## monoclinic Cu4Al4S4Te3Se (Pm, no. 6)
LDA results
remark: doubtful: it includes the strain energy of another functional's geometry
mixing energy relative to CuAlSTe and CuAlSSe in the Ama2 structure: -1.052 meV/atom